Formula, System, Functional, Remark, "q(EF = E_VBM), a-InGaZnO4 [e]", Stable charge state with the Fermi level at the conduction band minimum of a-InGaZnO4 [e]
an O vacancy with added NH near the interface of amorphous SiO2 on amorphous InGaZnO4 (model 2), 6.6 Å into the amorphous InGaZnO4 from interface 1, HISS, one site in one model; shallow levels aren't counted; the passivant doesn't stay bonded at the defect, 2, 0.00
an O vacancy with added NH near the interface of amorphous Al2O3 on amorphous InGaZnO4, 0.7 Å into the amorphous InGaZnO4 from interface 2, HSE06, one site in one model; shallow levels aren't counted; the passivant doesn't stay bonded at the defect; includes a wider rearrangement of the stack, 4, 0.00